DFT results

Ti₂MoWGe₄Si₄ (space group C2) by DFT-PBE (remark: doubtful: it includes the strain energy of another functional's geometry) => mixing energy relative to TiMoGe₂Si₂ and TiWGe₂Si₂ in the C2 structure -0.249 meV atom⁻¹